Relaxed structures from a DFT study of the etch step *TiBr2 + HBr(g) → *TiBr2-Br + H (on 1 O), where Br is shared with Ti (HBr splitting its H-Br bond; once the site has reacted with 2 HBr) on bare anatase TiO2(001)

They can include metastable forms and reference structures, such as a clean host or a free molecule. Learned potentials proposed many of the starting structures, and made any amorphous part.

A slab (BrHO72Ti36), relaxed in r2SCAN+rVV10 with the first 54 atoms held:
110
Lattice="11.3252 0 0 0 11.3252 0 0 0 22.5" pbc="T T F"
O 3.769 2.027 6
O 7.544 2.027 6
O 11.319 2.027 6
O 3.769 5.802 6
O 7.544 5.802 6
O 11.319 5.802 6
O 3.769 9.577 6
O 7.544 9.577 6
O 11.319 9.577 6
Ti 3.769 3.681 6.552
Ti 7.544 3.681 6.552
Ti 11.319 3.681 6.552
Ti 3.769 7.456 6.552
Ti 7.544 7.456 6.552
Ti 11.319 7.456 6.552
Ti 3.769 11.231 6.552
Ti 7.544 11.231 6.552
Ti 11.319 11.231 6.552
O 1.882 0.134 6.915
O 5.657 0.134 6.915
O 9.432 0.134 6.915
O 1.882 3.909 6.915
O 5.657 3.909 6.915
O 9.432 3.909 6.915
O 1.882 7.684 6.915
O 5.657 7.684 6.915
O 9.432 7.684 6.915
O 3.769 3.637 8.476
O 7.544 3.637 8.476
O 11.319 3.637 8.476
O 3.769 7.412 8.476
O 7.544 7.412 8.476
O 11.319 7.412 8.476
O 3.769 11.187 8.476
O 7.544 11.187 8.476
O 11.319 11.187 8.476
Ti 1.881 3.761 8.87
Ti 5.657 3.761 8.87
Ti 9.432 3.761 8.87
Ti 1.881 7.536 8.87
Ti 5.657 7.536 8.87
Ti 9.432 7.536 8.87
Ti 1.881 11.311 8.87
Ti 5.657 11.311 8.87
Ti 9.432 11.311 8.87
O 1.881 1.839 9.29
O 5.657 1.839 9.29
O 9.432 1.839 9.29
O 1.881 5.614 9.29
O 5.657 5.614 9.29
O 9.432 5.614 9.29
O 1.881 9.389 9.29
O 5.657 9.389 9.29
O 9.432 9.389 9.29
O 1.812 3.727 10.871
O 5.659 3.723 10.862
O 9.506 3.727 10.871
O 1.907 7.504 10.851
O 5.659 7.497 10.859
O 9.411 7.504 10.851
O 1.92 11.279 10.853
O 5.659 11.288 10.861
O 9.398 11.279 10.853
Ti 1.923 9.409 11.241
Ti 9.394 9.41 11.241
Ti 1.841 1.865 11.281
Ti 5.659 1.879 11.3
Ti 9.476 1.867 11.282
Ti 1.844 5.636 11.288
Ti 5.659 5.647 11.289
Ti 9.473 5.638 11.289
Ti 5.659 9.428 11.266
O 11.321 9.341 11.592
O 11.321 1.664 11.677
O 3.748 1.787 11.697
O 7.57 1.787 11.698
O 3.762 5.51 11.68
O 7.555 5.509 11.68
O 11.321 5.678 11.699
O 3.788 9.3 11.655
O 7.529 9.3 11.655
O 1.867 5.809 13.241
O 5.659 5.775 13.246
O 9.45 5.809 13.241
O 1.89 9.521 13.184
O 9.426 9.521 13.184
O 5.658 9.579 13.23
O 1.809 1.984 13.271
O 5.659 1.984 13.25
O 9.508 1.984 13.272
Ti 11.321 9.438 13.468
Ti 3.749 1.791 13.605
Ti 7.568 1.791 13.605
Ti 3.758 5.551 13.59
Ti 7.559 5.551 13.59
Ti 3.779 9.34 13.59
Ti 7.537 9.34 13.59
Ti 11.321 1.518 13.713
Ti 11.321 6.095 13.727
O 3.74 0.125 14.13
O 7.576 0.125 14.131
O 3.744 3.885 14.119
O 7.573 3.885 14.12
O 3.778 7.691 14.132
O 7.539 7.691 14.132
O 11.321 11.168 14.153
O 11.321 7.818 14.255
O 11.321 5.23 15.249
H 11.323 4.31 15.589
Br 0.003 2.26 16.054

A slab (Br2H2O72Ti36), relaxed in r2SCAN+rVV10 with the first 54 atoms held:
112
Lattice="11.3252 0 0 0 11.3252 0 0 0 22.5" pbc="T T F"
O 3.769 2.027 6
O 7.544 2.027 6
O 11.319 2.027 6
O 3.769 5.802 6
O 7.544 5.802 6
O 11.319 5.802 6
O 3.769 9.577 6
O 7.544 9.577 6
O 11.319 9.577 6
Ti 3.769 3.681 6.552
Ti 7.544 3.681 6.552
Ti 11.319 3.681 6.552
Ti 3.769 7.456 6.552
Ti 7.544 7.456 6.552
Ti 11.319 7.456 6.552
Ti 3.769 11.231 6.552
Ti 7.544 11.231 6.552
Ti 11.319 11.231 6.552
O 1.882 0.134 6.915
O 5.657 0.134 6.915
O 9.432 0.134 6.915
O 1.882 3.909 6.915
O 5.657 3.909 6.915
O 9.432 3.909 6.915
O 1.882 7.684 6.915
O 5.657 7.684 6.915
O 9.432 7.684 6.915
O 3.769 3.637 8.476
O 7.544 3.637 8.476
O 11.319 3.637 8.476
O 3.769 7.412 8.476
O 7.544 7.412 8.476
O 11.319 7.412 8.476
O 3.769 11.187 8.476
O 7.544 11.187 8.476
O 11.319 11.187 8.476
Ti 1.881 3.761 8.87
Ti 5.657 3.761 8.87
Ti 9.432 3.761 8.87
Ti 1.881 7.536 8.87
Ti 5.657 7.536 8.87
Ti 9.432 7.536 8.87
Ti 1.881 11.311 8.87
Ti 5.657 11.311 8.87
Ti 9.432 11.311 8.87
O 1.881 1.839 9.29
O 5.657 1.839 9.29
O 9.432 1.839 9.29
O 1.881 5.614 9.29
O 5.657 5.614 9.29
O 9.432 5.614 9.29
O 1.881 9.389 9.29
O 5.657 9.389 9.29
O 9.432 9.389 9.29
O 9.394 7.523 10.805
O 1.842 3.724 10.859
O 5.675 3.714 10.875
O 9.439 3.731 10.886
O 1.955 7.5 10.851
O 5.629 7.501 10.851
O 1.825 11.288 10.874
O 5.691 11.281 10.866
O 9.434 11.279 10.867
Ti 1.918 5.622 11.247
Ti 9.379 5.64 11.241
Ti 1.915 9.409 11.244
Ti 9.407 9.401 11.231
Ti 1.804 1.866 11.317
Ti 5.719 1.863 11.331
Ti 9.407 1.857 11.316
Ti 5.689 5.628 11.288
Ti 5.653 9.409 11.255
O 7.545 5.587 11.638
O 0.017 5.704 11.592
O 11.319 9.245 11.609
O 3.773 9.345 11.644
O 3.745 1.774 11.731
O 11.275 1.857 11.749
O 3.771 5.497 11.672
O 7.545 9.269 11.654
O 7.567 1.802 11.763
O 9.472 6.115 13.095
O 1.856 5.647 13.244
O 5.653 5.791 13.224
O 1.879 9.464 13.194
O 5.645 9.469 13.211
O 9.459 9.475 13.209
O 5.681 1.848 13.3
O 1.803 2.028 13.303
O 9.43 1.787 13.395
Ti 11.314 5.885 13.455
Ti 11.305 9.288 13.478
Ti 3.76 1.752 13.614
Ti 3.795 5.507 13.588
Ti 3.768 9.293 13.586
Ti 7.531 9.316 13.582
Ti 7.583 5.927 13.652
Ti 11.272 1.951 13.817
Ti 7.523 1.496 13.873
O 10.879 4.035 14.006
O 3.658 0.06 14.121
O 3.805 3.838 14.098
O 3.736 7.632 14.108
O 0.182 11.218 14.069
O 0.076 7.614 14.154
O 7.546 11.112 14.163
H 9.934 4.054 14.289
O 7.548 7.749 14.379
H 1.114 11.24 14.35
O 7.937 4.549 14.494
Br 0.267 2.048 16.21
Br 7.294 2.113 16.157

A slab (Br2H2O72Ti36), relaxed in r2SCAN+rVV10 with the first 54 atoms held:
112
Lattice="11.3252 0 0 0 11.3252 0 0 0 22.5" pbc="T T F"
O 3.769 2.027 6
O 7.544 2.027 6
O 11.319 2.027 6
O 3.769 5.802 6
O 7.544 5.802 6
O 11.319 5.802 6
O 3.769 9.577 6
O 7.544 9.577 6
O 11.319 9.577 6
Ti 3.769 3.681 6.552
Ti 7.544 3.681 6.552
Ti 11.319 3.681 6.552
Ti 3.769 7.456 6.552
Ti 7.544 7.456 6.552
Ti 11.319 7.456 6.552
Ti 3.769 11.231 6.552
Ti 7.544 11.231 6.552
Ti 11.319 11.231 6.552
O 1.882 0.134 6.915
O 5.657 0.134 6.915
O 9.432 0.134 6.915
O 1.882 3.909 6.915
O 5.657 3.909 6.915
O 9.432 3.909 6.915
O 1.882 7.684 6.915
O 5.657 7.684 6.915
O 9.432 7.684 6.915
O 3.769 3.637 8.476
O 7.544 3.637 8.476
O 11.319 3.637 8.476
O 3.769 7.412 8.476
O 7.544 7.412 8.476
O 11.319 7.412 8.476
O 3.769 11.187 8.476
O 7.544 11.187 8.476
O 11.319 11.187 8.476
Ti 1.881 3.761 8.87
Ti 5.657 3.761 8.87
Ti 9.432 3.761 8.87
Ti 1.881 7.536 8.87
Ti 5.657 7.536 8.87
Ti 9.432 7.536 8.87
Ti 1.881 11.311 8.87
Ti 5.657 11.311 8.87
Ti 9.432 11.311 8.87
O 1.881 1.839 9.29
O 5.657 1.839 9.29
O 9.432 1.839 9.29
O 1.881 5.614 9.29
O 5.657 5.614 9.29
O 9.432 5.614 9.29
O 1.881 9.389 9.29
O 5.657 9.389 9.29
O 9.432 9.389 9.29
O 9.42 7.526 10.79
O 1.854 11.292 10.841
O 1.843 3.704 10.879
O 5.689 3.714 10.867
O 9.439 3.725 10.88
O 1.891 7.497 10.867
O 5.644 7.494 10.862
O 5.636 11.29 10.858
O 9.498 11.29 10.869
Ti 1.899 9.398 11.244
Ti 9.42 9.4 11.233
Ti 1.842 1.851 11.256
Ti 5.747 1.863 11.281
Ti 9.439 1.883 11.3
Ti 1.824 5.622 11.3
Ti 5.707 5.621 11.319
Ti 9.406 5.66 11.276
Ti 5.643 9.398 11.25
O 0.011 9.285 11.628
O 3.756 9.315 11.642
O 7.538 9.324 11.611
O 7.587 1.751 11.707
O 3.748 5.481 11.684
O 7.548 5.558 11.687
O 11.303 5.588 11.676
O 3.753 1.838 11.765
O 0.003 1.862 11.837
O 9.447 6.318 13.066
O 9.433 9.385 13.165
O 5.649 9.507 13.179
O 1.884 9.7 13.198
O 5.755 1.926 13.27
O 1.84 5.756 13.261
O 5.629 5.777 13.26
O 1.847 1.429 13.353
O 9.395 1.913 13.373
H 2.032 0.477 13.518
Ti 11.316 9.407 13.527
Ti 3.75 5.502 13.556
Ti 11.26 6.125 13.637
Ti 3.777 9.345 13.585
Ti 7.537 9.38 13.555
Ti 3.928 1.797 13.65
Ti 7.579 6.09 13.71
Ti 7.565 1.511 13.841
Ti 11.174 1.494 13.853
O 3.707 3.775 14.051
O 3.715 7.686 14.074
O 3.874 0.092 14.171
O 7.595 11.137 14.19
O 11.135 11.128 14.244
O 0.122 7.825 14.331
O 7.472 7.858 14.425
O 8.015 4.942 14.804
O 10.757 4.971 14.865
H 9.787 4.823 15.033
Br 0.293 2.35 16.007
Br 7.332 2.275 16.065

A slab (Br2H2O72Ti36), relaxed in r2SCAN+rVV10 with the first 54 atoms held:
112
Lattice="11.3252 0 0 0 11.3252 0 0 0 22.5" pbc="T T F"
O 3.769 2.027 6
O 7.544 2.027 6
O 11.319 2.027 6
O 3.769 5.802 6
O 7.544 5.802 6
O 11.319 5.802 6
O 3.769 9.577 6
O 7.544 9.577 6
O 11.319 9.577 6
Ti 3.769 3.681 6.552
Ti 7.544 3.681 6.552
Ti 11.319 3.681 6.552
Ti 3.769 7.456 6.552
Ti 7.544 7.456 6.552
Ti 11.319 7.456 6.552
Ti 3.769 11.231 6.552
Ti 7.544 11.231 6.552
Ti 11.319 11.231 6.552
O 1.882 0.134 6.915
O 5.657 0.134 6.915
O 9.432 0.134 6.915
O 1.882 3.909 6.915
O 5.657 3.909 6.915
O 9.432 3.909 6.915
O 1.882 7.684 6.915
O 5.657 7.684 6.915
O 9.432 7.684 6.915
O 3.769 3.637 8.476
O 7.544 3.637 8.476
O 11.319 3.637 8.476
O 3.769 7.412 8.476
O 7.544 7.412 8.476
O 11.319 7.412 8.476
O 3.769 11.187 8.476
O 7.544 11.187 8.476
O 11.319 11.187 8.476
Ti 1.881 3.761 8.87
Ti 5.657 3.761 8.87
Ti 9.432 3.761 8.87
Ti 1.881 7.536 8.87
Ti 5.657 7.536 8.87
Ti 9.432 7.536 8.87
Ti 1.881 11.311 8.87
Ti 5.657 11.311 8.87
Ti 9.432 11.311 8.87
O 1.881 1.839 9.29
O 5.657 1.839 9.29
O 9.432 1.839 9.29
O 1.881 5.614 9.29
O 5.657 5.614 9.29
O 9.432 5.614 9.29
O 1.881 9.389 9.29
O 5.657 9.389 9.29
O 9.432 9.389 9.29
O 1.875 7.511 10.847
O 9.435 7.507 10.839
O 1.865 3.736 10.872
O 5.646 3.713 10.875
O 9.454 3.736 10.87
O 5.63 7.502 10.851
O 1.955 11.27 10.861
O 5.66 11.293 10.877
O 9.352 11.264 10.859
Ti 1.772 1.851 11.226
Ti 9.395 9.412 11.25
O 0.012 1.709 11.345
Ti 9.514 1.857 11.281
Ti 1.861 5.636 11.262
Ti 5.652 5.647 11.273
Ti 9.422 5.63 11.264
Ti 1.896 9.41 11.254
Ti 5.644 9.427 11.271
Ti 5.716 1.879 11.355
O 7.533 5.556 11.647
O 11.311 9.357 11.648
O 3.752 5.539 11.658
O 11.313 5.635 11.682
O 3.763 9.293 11.669
O 7.523 9.257 11.659
O 3.738 1.801 11.817
O 7.57 1.827 11.783
O 9.627 1.873 13.229
O 1.866 5.825 13.216
O 5.63 5.777 13.226
O 9.43 5.854 13.206
O 1.858 9.501 13.217
O 5.64 9.528 13.23
O 9.43 9.453 13.215
O 5.699 1.927 13.372
O 1.578 2.127 13.379
Ti 11.306 9.364 13.542
H 1.657 3.072 13.615
Ti 3.753 5.578 13.57
Ti 7.536 5.596 13.587
Ti 11.295 5.943 13.608
Ti 3.759 9.324 13.597
Ti 7.523 9.289 13.583
Ti 7.665 1.701 13.747
Ti 3.847 1.766 13.654
O 7.568 11.313 14.036
O 3.698 0.077 14.113
O 3.671 3.89 14.085
O 7.566 3.957 14.083
O 3.751 7.663 14.143
O 0.006 7.672 14.229
O 7.513 7.651 14.188
O 11.284 11.138 14.315
Ti 11.106 1.525 14.391
O 11.299 4.412 14.631
H 0.409 4.23 15.479
Br 9.093 1.847 16.033
Br 1.179 2.044 16.401

A slab (Br2H2O72Ti36), relaxed in r2SCAN+rVV10 with the first 54 atoms held:
112
Lattice="11.3252 0 0 0 11.3252 0 0 0 22.5" pbc="T T F"
O 3.769 2.027 6
O 7.544 2.027 6
O 11.319 2.027 6
O 3.769 5.802 6
O 7.544 5.802 6
O 11.319 5.802 6
O 3.769 9.577 6
O 7.544 9.577 6
O 11.319 9.577 6
Ti 3.769 3.681 6.552
Ti 7.544 3.681 6.552
Ti 11.319 3.681 6.552
Ti 3.769 7.456 6.552
Ti 7.544 7.456 6.552
Ti 11.319 7.456 6.552
Ti 3.769 11.231 6.552
Ti 7.544 11.231 6.552
Ti 11.319 11.231 6.552
O 1.882 0.134 6.915
O 5.657 0.134 6.915
O 9.432 0.134 6.915
O 1.882 3.909 6.915
O 5.657 3.909 6.915
O 9.432 3.909 6.915
O 1.882 7.684 6.915
O 5.657 7.684 6.915
O 9.432 7.684 6.915
O 3.769 3.637 8.476
O 7.544 3.637 8.476
O 11.319 3.637 8.476
O 3.769 7.412 8.476
O 7.544 7.412 8.476
O 11.319 7.412 8.476
O 3.769 11.187 8.476
O 7.544 11.187 8.476
O 11.319 11.187 8.476
Ti 1.881 3.761 8.87
Ti 5.657 3.761 8.87
Ti 9.432 3.761 8.87
Ti 1.881 7.536 8.87
Ti 5.657 7.536 8.87
Ti 9.432 7.536 8.87
Ti 1.881 11.311 8.87
Ti 5.657 11.311 8.87
Ti 9.432 11.311 8.87
O 1.881 1.839 9.29
O 5.657 1.839 9.29
O 9.432 1.839 9.29
O 1.881 5.614 9.29
O 5.657 5.614 9.29
O 9.432 5.614 9.29
O 1.881 9.389 9.29
O 5.657 9.389 9.29
O 9.432 9.389 9.29
O 1.881 7.507 10.84
O 9.437 7.51 10.847
O 1.859 3.736 10.87
O 5.669 3.713 10.875
O 9.45 3.736 10.872
O 5.685 7.502 10.851
O 1.961 11.264 10.859
O 5.655 11.293 10.877
O 9.359 11.27 10.861
Ti 9.54 1.852 11.225
Ti 1.919 9.41 11.249
O 11.301 1.708 11.349
Ti 1.797 1.856 11.282
Ti 1.892 5.628 11.263
Ti 5.662 5.646 11.273
Ti 9.452 5.638 11.262
Ti 5.67 9.427 11.271
Ti 9.417 9.411 11.254
Ti 5.596 1.878 11.355
O 3.781 5.557 11.647
O 0.003 9.356 11.647
O 7.562 5.539 11.658
O 0.001 5.638 11.681
O 3.791 9.258 11.659
O 7.551 9.293 11.669
O 3.744 1.827 11.782
O 7.578 1.8 11.818
O 1.69 1.875 13.229
O 1.883 5.848 13.206
O 5.684 5.778 13.226
O 9.448 5.824 13.216
O 1.884 9.454 13.214
O 5.675 9.527 13.23
O 9.456 9.501 13.217
O 5.616 1.927 13.37
O 9.733 2.13 13.381
Ti 0.008 9.364 13.541
H 9.656 3.076 13.614
Ti 3.779 5.596 13.588
Ti 7.561 5.577 13.57
Ti 0.02 5.943 13.608
Ti 3.79 9.289 13.583
Ti 7.555 9.323 13.597
Ti 3.651 1.701 13.746
Ti 7.469 1.766 13.654
O 3.748 11.312 14.035
O 7.615 0.077 14.113
O 7.643 3.891 14.088
O 3.749 3.956 14.083
O 7.562 7.662 14.143
O 3.801 7.651 14.187
O 11.31 7.672 14.227
O 0.031 11.14 14.31
Ti 0.209 1.527 14.39
O 0.013 4.408 14.63
H 10.894 4.225 15.473
Br 2.224 1.848 16.033
Br 10.14 2.033 16.405

A slab (Br2H2O72Ti36), relaxed in r2SCAN+rVV10 with the first 54 atoms held:
112
Lattice="11.3252 0 0 0 11.3252 0 0 0 22.5" pbc="T T F"
O 3.769 2.027 6
O 7.544 2.027 6
O 11.319 2.027 6
O 3.769 5.802 6
O 7.544 5.802 6
O 11.319 5.802 6
O 3.769 9.577 6
O 7.544 9.577 6
O 11.319 9.577 6
Ti 3.769 3.681 6.552
Ti 7.544 3.681 6.552
Ti 11.319 3.681 6.552
Ti 3.769 7.456 6.552
Ti 7.544 7.456 6.552
Ti 11.319 7.456 6.552
Ti 3.769 11.231 6.552
Ti 7.544 11.231 6.552
Ti 11.319 11.231 6.552
O 1.882 0.134 6.915
O 5.657 0.134 6.915
O 9.432 0.134 6.915
O 1.882 3.909 6.915
O 5.657 3.909 6.915
O 9.432 3.909 6.915
O 1.882 7.684 6.915
O 5.657 7.684 6.915
O 9.432 7.684 6.915
O 3.769 3.637 8.476
O 7.544 3.637 8.476
O 11.319 3.637 8.476
O 3.769 7.412 8.476
O 7.544 7.412 8.476
O 11.319 7.412 8.476
O 3.769 11.187 8.476
O 7.544 11.187 8.476
O 11.319 11.187 8.476
Ti 1.881 3.761 8.87
Ti 5.657 3.761 8.87
Ti 9.432 3.761 8.87
Ti 1.881 7.536 8.87
Ti 5.657 7.536 8.87
Ti 9.432 7.536 8.87
Ti 1.881 11.311 8.87
Ti 5.657 11.311 8.87
Ti 9.432 11.311 8.87
O 1.881 1.839 9.29
O 5.657 1.839 9.29
O 9.432 1.839 9.29
O 1.881 5.614 9.29
O 5.657 5.614 9.29
O 9.432 5.614 9.29
O 1.881 9.389 9.29
O 5.657 9.389 9.29
O 9.432 9.389 9.29
O 1.918 7.522 10.805
O 1.874 3.731 10.886
O 5.639 3.713 10.875
O 9.472 3.724 10.859
O 5.686 7.501 10.851
O 9.358 7.5 10.851
O 1.88 11.279 10.867
O 5.621 11.281 10.866
O 9.488 11.288 10.874
Ti 1.934 5.64 11.242
Ti 9.395 5.621 11.248
Ti 1.907 9.401 11.232
Ti 9.398 9.409 11.245
Ti 1.906 1.857 11.314
Ti 5.594 1.863 11.331
Ti 9.51 1.866 11.317
Ti 5.625 5.628 11.287
Ti 5.66 9.409 11.255
O 3.768 5.588 11.637
O 11.296 5.704 11.594
O 11.32 9.246 11.608
O 7.54 9.346 11.644
O 7.569 1.773 11.731
O 0.039 1.856 11.749
O 7.542 5.496 11.673
O 3.769 9.267 11.654
O 3.745 1.803 11.763
O 1.842 6.116 13.095
O 9.456 5.647 13.246
O 5.66 5.791 13.225
O 1.855 9.474 13.209
O 5.668 9.469 13.211
O 9.434 9.465 13.194
O 5.632 1.848 13.298
O 9.51 2.028 13.301
O 1.883 1.788 13.398
Ti -0.001 5.886 13.457
Ti 0.008 9.289 13.478
Ti 7.554 1.752 13.614
Ti 7.518 5.507 13.59
Ti 3.783 9.314 13.582
Ti 7.545 9.295 13.587
Ti 3.73 5.923 13.65
Ti 0.043 1.954 13.816
Ti 3.792 1.498 13.874
O 0.437 4.035 14.007
O 7.654 0.06 14.123
O 7.505 3.838 14.098
O 7.579 7.635 14.11
O 11.135 11.218 14.07
O 11.236 7.615 14.155
O 3.766 11.113 14.16
H 1.384 4.055 14.284
O 3.764 7.746 14.378
H 10.206 11.242 14.361
O 3.374 4.539 14.483
Br 4.038 2.109 16.159
Br 11.031 2.053 16.208

A slab (Br2H2O72Ti36), relaxed in r2SCAN+rVV10 with the first 54 atoms held:
112
Lattice="11.3252 0 0 0 11.3252 0 0 0 25" pbc="T T F"
O 3.769 2.027 6
O 7.544 2.027 6
O 11.319 2.027 6
O 3.769 5.802 6
O 7.544 5.802 6
O 11.319 5.802 6
O 3.769 9.577 6
O 7.544 9.577 6
O 11.319 9.577 6
Ti 3.769 3.681 6.552
Ti 7.544 3.681 6.552
Ti 11.319 3.681 6.552
Ti 3.769 7.456 6.552
Ti 7.544 7.456 6.552
Ti 11.319 7.456 6.552
Ti 3.769 11.231 6.552
Ti 7.544 11.231 6.552
Ti 11.319 11.231 6.552
O 1.882 0.134 6.915
O 5.657 0.134 6.915
O 9.432 0.134 6.915
O 1.882 3.909 6.915
O 5.657 3.909 6.915
O 9.432 3.909 6.915
O 1.882 7.684 6.915
O 5.657 7.684 6.915
O 9.432 7.684 6.915
O 3.769 3.637 8.476
O 7.544 3.637 8.476
O 11.319 3.637 8.476
O 3.769 7.412 8.476
O 7.544 7.412 8.476
O 11.319 7.412 8.476
O 3.769 11.187 8.476
O 7.544 11.187 8.476
O 11.319 11.187 8.476
Ti 1.881 3.761 8.87
Ti 5.657 3.761 8.87
Ti 9.432 3.761 8.87
Ti 1.881 7.536 8.87
Ti 5.657 7.536 8.87
Ti 9.432 7.536 8.87
Ti 1.881 11.311 8.87
Ti 5.657 11.311 8.87
Ti 9.432 11.311 8.87
O 1.881 1.839 9.29
O 5.657 1.839 9.29
O 9.432 1.839 9.29
O 1.881 5.614 9.29
O 5.657 5.614 9.29
O 9.432 5.614 9.29
O 1.881 9.389 9.29
O 5.657 9.389 9.29
O 9.432 9.389 9.29
O 1.881 7.507 10.839
O 9.436 7.51 10.847
O 1.859 3.736 10.87
O 5.669 3.713 10.875
O 9.45 3.736 10.872
O 5.684 7.502 10.851
O 1.96 11.264 10.859
O 5.655 11.293 10.877
O 9.359 11.27 10.86
Ti 9.54 1.852 11.225
Ti 1.919 9.411 11.249
O 11.301 1.708 11.348
Ti 1.797 1.857 11.282
Ti 1.892 5.628 11.263
Ti 5.662 5.646 11.273
Ti 9.451 5.637 11.262
Ti 5.67 9.426 11.271
Ti 9.417 9.41 11.254
Ti 5.596 1.878 11.356
O 3.78 5.556 11.647
O 0.003 9.355 11.647
O 7.561 5.539 11.658
O 0.001 5.638 11.681
O 3.791 9.258 11.659
O 7.55 9.293 11.669
O 3.744 1.827 11.782
O 7.578 1.8 11.818
O 1.689 1.874 13.229
O 1.883 5.849 13.206
O 5.683 5.778 13.226
O 9.448 5.824 13.216
O 1.883 9.454 13.215
O 5.675 9.528 13.23
O 9.456 9.502 13.217
O 5.616 1.927 13.37
O 9.733 2.13 13.381
Ti 0.008 9.363 13.541
H 9.657 3.076 13.613
Ti 3.779 5.596 13.588
Ti 7.561 5.578 13.57
Ti 0.02 5.942 13.607
Ti 3.79 9.289 13.583
Ti 7.554 9.324 13.597
Ti 3.65 1.701 13.746
Ti 7.469 1.765 13.655
O 3.748 11.312 14.036
O 7.615 0.076 14.113
O 7.642 3.891 14.087
O 3.749 3.956 14.084
O 7.562 7.662 14.143
O 3.799 7.652 14.187
O 11.309 7.671 14.227
O 0.03 11.141 14.311
Ti 0.208 1.527 14.391
O 0.013 4.407 14.628
H 10.893 4.224 15.471
Br 2.222 1.848 16.033
Br 10.136 2.037 16.404

A slab (Br3H3O72Ti36), relaxed in r2SCAN+rVV10 with the first 54 atoms held:
114
Lattice="11.3252 0 0 0 11.3252 0 0 0 25" pbc="T T F"
O 3.769 2.027 6
O 7.544 2.027 6
O 11.319 2.027 6
O 3.769 5.802 6
O 7.544 5.802 6
O 11.319 5.802 6
O 3.769 9.577 6
O 7.544 9.577 6
O 11.319 9.577 6
Ti 3.769 3.681 6.552
Ti 7.544 3.681 6.552
Ti 11.319 3.681 6.552
Ti 3.769 7.456 6.552
Ti 7.544 7.456 6.552
Ti 11.319 7.456 6.552
Ti 3.769 11.231 6.552
Ti 7.544 11.231 6.552
Ti 11.319 11.231 6.552
O 1.882 0.134 6.915
O 5.657 0.134 6.915
O 9.432 0.134 6.915
O 1.882 3.909 6.915
O 5.657 3.909 6.915
O 9.432 3.909 6.915
O 1.882 7.684 6.915
O 5.657 7.684 6.915
O 9.432 7.684 6.915
O 3.769 3.637 8.476
O 7.544 3.637 8.476
O 11.319 3.637 8.476
O 3.769 7.412 8.476
O 7.544 7.412 8.476
O 11.319 7.412 8.476
O 3.769 11.187 8.476
O 7.544 11.187 8.476
O 11.319 11.187 8.476
Ti 1.881 3.761 8.87
Ti 5.657 3.761 8.87
Ti 9.432 3.761 8.87
Ti 1.881 7.536 8.87
Ti 5.657 7.536 8.87
Ti 9.432 7.536 8.87
Ti 1.881 11.311 8.87
Ti 5.657 11.311 8.87
Ti 9.432 11.311 8.87
O 1.881 1.839 9.29
O 5.657 1.839 9.29
O 9.432 1.839 9.29
O 1.881 5.614 9.29
O 5.657 5.614 9.29
O 9.432 5.614 9.29
O 1.881 9.389 9.29
O 5.657 9.389 9.29
O 9.432 9.389 9.29
O 1.902 7.506 10.843
O 9.422 7.513 10.848
O 1.813 3.737 10.86
O 5.703 3.717 10.862
O 9.463 3.735 10.87
O 5.665 7.503 10.856
O 1.955 11.267 10.864
O 5.649 11.291 10.88
O 9.356 11.265 10.858
Ti 9.525 1.852 11.216
Ti 1.782 1.858 11.278
Ti 5.596 1.883 11.334
Ti 1.892 5.627 11.256
Ti 5.667 5.646 11.267
Ti 9.45 5.641 11.259
Ti 1.945 9.411 11.262
Ti 5.633 9.429 11.29
Ti 9.404 9.41 11.261
O 11.289 1.68 11.412
O 3.78 5.512 11.632
O 3.742 1.885 11.726
O 7.566 5.547 11.654
O -0.001 5.665 11.67
O 3.786 9.285 11.691
O 7.534 9.296 11.686
O 11.323 9.346 11.65
O 7.594 1.791 11.796
O 1.705 1.953 13.235
O 5.686 5.734 13.215
O 1.881 5.795 13.202
O 9.453 5.792 13.217
O 1.884 9.412 13.222
O 9.448 9.488 13.229
O 5.633 1.964 13.326
O 5.653 9.488 13.27
O 9.694 2.148 13.387
Ti 0.005 9.345 13.527
Ti 7.472 1.763 13.636
H 9.606 3.094 13.623
Ti 3.782 5.553 13.566
Ti 7.562 5.568 13.57
Ti 0.022 5.917 13.596
Ti 7.537 9.301 13.601
Ti 3.673 1.759 13.688
Ti 3.773 9.238 13.69
O 3.76 0.058 13.881
O 7.6 0.077 14.101
O 3.757 3.925 14.122
O 7.651 3.882 14.097
O 3.812 7.542 14.114
O 7.562 7.63 14.139
O 11.309 7.643 14.212
O 0.043 11.175 14.218
Ti 0.176 1.56 14.293
O 0.016 4.345 14.6
H 10.871 4.193 15.435
Br 2.327 1.726 16.069
H 2.787 11.097 16.234
Br 3.151 9.622 16.332
Br 10.228 1.972 16.397
